According to r²SCAN, Hf<sub>3</sub>Nb<sub>2</sub>Al<sub>3</sub>N [P6<sub>3</sub>/mcm] has a modulus of rigidity (G) of 90 GPa and a Young modulus of 226 GPa.
According to r²SCAN, Zr<sub>6</sub>Re<sub>6</sub>AlSi<sub>5</sub> [P-6] has a modulus of rigidity (G) of 131 GPa and a Young modulus of 327 GPa.
At the r²SCAN level, TiTa<sub>3</sub>C<sub>2</sub> [P2<sub>1</sub>/c] shows a modulus of rigidity (G) of 127 GPa and a Young modulus of 326 GPa.
At the r²SCAN level, ZrGe<sub>2</sub>N<sub>4</sub> [P-3m1] shows a modulus of rigidity (G) of 79 GPa and a Young modulus of 188 GPa.